1. SiH2(NEt2)2 adsorbed on fluorinated β-Ga2O3(010), with 2.9 terminal F and 8.7 bridging F per nm², coverage 0.49 per nm², intact: r2SCAN+rVV10 (remark: the surface is metastable, as it has a lower form) d$_{min}$(N_ads-Ga_surf) 2.03 angstrom, d$_{min}$(Si_ads-F_surf) 1.78 angstrom, largest Si-N bond length change upon adsorption 0.209 angstrom, largest C-N bond length change upon adsorption 0.064 angstrom, largest Si-H bond length change upon adsorption -0.021 angstrom